## LaH2I (space group R-3m)
rev-vdW-DF2 results
compression modulus: 32 GPa